{"compound": "two-layer pseudowollastonite (CaSiO₃)", "system": "Ca-site Mg (Mg(Ca)) (site 2 of 2), 1 in 6", "method": "r2SCAN meta-GGA", "a [Å]": 11.67, "unit-cell edge length b [Å]": 6.840, "c-axis length [Å]": 10.54, "per-atom volume change ΔV/V0 [%]": -1.569}
{"compound": "Pt₂OCl₂", "space_group": "I4₁/amd", "method": "LAK", "remark": "doubtful: it includes the strain energy of another functional's geometry", "formation energy from the elements [eV per atom]": -0.6}
{"compound": "SrSnTeO₆", "space_group": "P312", "system": "Sn-site Nb (Nb(Sn)), 1 in 6", "method": "PET-OMat-S (machine-learned potential)", "substitution energy [eV]": -2.9}
{"compound": "Ir2Co", "space_group": "C2/m", "method": "PBEsol+DMFT", "largest long-lived d-shell local moment in the paramagnetic state [μB]": 0.671, "maximum instantaneous local moment of a d shell [μB]": 1.623, "mass enhancement factor": 1.617}
{"compound": "TaWMo₂", "space_group": "Imm2", "system": "(010) facet, 6.7 Å film", "method": "HSE06 hybrid DFT", "calculated bandgap energy [eV]": 0.0}
{"compound": "CuGePS", "space_group": "R3m", "system": "(112̄0) facet, 9.3 Å film", "method": "DFT (PBEsol)", "E_surf [J m-2]": 0.7}
{"compound": "VPd₆Cu₅", "space_group": "Cmmm", "system": "(010) facet, 11.7 Å film", "method": "DFT (PBEsol)", "work function φ [eV]": 4.8}
{"compound": "orthorhombic MgSiN₂", "space_group": "Pna2₁", "system": "Si-site Nb (Nb(Si)), 1 in 8", "method": "HSE06 hybrid DFT", "a [Å]": 5.386, "unit-cell edge length b [Å]": 6.470, "c-axis length [Å]": 5.020, "average distance from the dopant site to its 4 nearest neighbors [Å]": 1.983, "per-atom volume change ΔV/V0 [%]": 3.437}
{"compound": "VMo₄Ir₅", "space_group": "P4/mmm", "system": "(110) facet, 3.9 Å film", "method": "HSE06 hybrid DFT", "average DOS within approximately ±0.2 eV of the Fermi level [states/eV per atom]": 0.696}
{"compound": "AuAsTe4", "space_group": "C2/m", "system": "(010) surface, 4.2 Å film", "method": "r2SCAN meta-GGA", "nearest-neighbor distance averaged over all atoms [Å]": 2.635, "distance between the top and bottom atomic planes of the slab [Å]": 2.710, "min. internuclear distance [Å]": 2.592}
{"compound": "CdGa₂GeO₆", "space_group": "C2/c", "system": "(001) facet, 10.5 Å film", "method": "r2SCAN+D3(BJ)", "remark": "doubtful: it includes the strain energy of another functional's geometry", "E_surf [J m-2]": 1.2}
{"compound": "γ-H₄NI", "system": "sheet, 2 layers", "method": "HISS", "IP [eV]": 7.7}
{"compound": "Ti3MoC3", "space_group": "Cmcm", "system": "(001) surface, 10.7 Å film", "method": "HSE06 hybrid DFT", "average DOS within approximately ±0.2 eV of the Fermi level [states/eV per atom]": 0.239}
{"compound": "Hf₅Se₄", "space_group": "I4/m", "system": "Se-site S (S(Se)), 1 in 12", "method": "BEEF-vdW", "average DOS within approximately ±0.4 eV of the Fermi level [states/eV per atom]": 0.508}
{"compound": "W₂MoSe₂Te₄", "space_group": "P3m1", "system": "neutral vacancy on the Mo sublattice (V(Mo)), 36-atom cell, from the pure elements", "method": "rev-vdW-DF2", "remark": "doubtful", "defect formation enthalpy ΔHf [eV]": 2.8}
{"compound": "CaLa₂RhS₅O", "space_group": "P1", "method": "DFT (PBEsol)", "average DOS within approximately ±0.4 eV of the Fermi level [states/eV per atom]": 0.227, "maximum zone-centre phonon frequency ω_max of the modelled cell [cm⁻¹]": 452.0}
{"compound": "Ti₄GaGeN₂", "space_group": "P6̄m2", "method": "r2SCAN+rVV10+SOC", "average DOS within approximately ±0.4 eV of the Fermi level [states/eV per atom]": 0.464}
{"compound": "NaTe", "space_group": "Pbam", "method": "SG4", "remark": "doubtful: the gap is so narrow that the bands may be crossed or inverted", "calculated bandgap energy [eV]": 0.1}
{"compound": "Ti₃Mo₅", "space_group": "Im3̄m", "method": "DFT-LDA", "average DOS within approximately ±0.4 eV of the Fermi level [states/eV per atom]": 1.208}
{"compound": "TiS2", "system": "Bi substituting for S in a sheet, 1 in 24", "method": "HSE06 hybrid DFT", "remark": "doubtful: the cell isn't fully relaxed", "calculated maximum gap around the Fermi energy [eV]": 0.925, "calculated occupied-unoccupied gap [eV]": 0.000}
{"compound": "Nb₅GaSb₂", "space_group": "C2/c", "system": "neutral vacancy on the Sb sublattice (V(Sb)), 32-atom cell, from the pure elements", "method": "DFT (PBEsol)", "defect formation enthalpy ΔHf [eV]": 3.7}
{"compound": "MgIr2In", "space_group": "Fm-3m", "system": "Cd substituting for Mg, 1 in 8", "method": "PET-OMat-S (machine-learned potential)", "substitution energy [eV]": 1.4}
{"compound": "ferroelectric orthorhombic ZrO₂", "system": "Zr-site Ca (Ca(Zr)), 12.5% Ca", "method": "rVV10", "net spin magnetization integrated over the cell [μB]": 0.001, "maximum site-projected spin moment [μB]": 0.001}
{"compound": "AlSCl", "space_group": "P2₁/m", "system": "neutral H in an interstitial position (Hᵢ), 48-atom cell", "method": "LAK", "net spin magnetization integrated over the cell [μB]": 1, "maximum site-projected spin moment [μB]": 0.275}